{"compound": "RbAuTe (rubidium gold telluride)", "space_group": "#194", "system": "Ba at the Rb position, on 1 of 8 sublattice sites", "method": "HSE06", "theoretical gap between filled and empty levels [eV]": 0.000}
{"compound": "akimotoite (MgSiO3)", "space_group": "#148", "system": "Pt at the Mg position, on 1 of 8 sublattice sites", "method": "HSE06", "substitution energy [eV]": 7.9}
{"compound": "intermetallic Zn3Al", "space_group": "#123", "method": "LDA", "density of states within about 0.4 eV of the Fermi level [states/eV per atom]": 0.310}
{"compound": "2H-TaSe2", "space_group": "#194", "system": "O at the Se position, on 1 of 16 sublattice sites", "method": "rVV10", "density of states within about 0.4 eV of the Fermi level [states/eV per atom]": 0.650}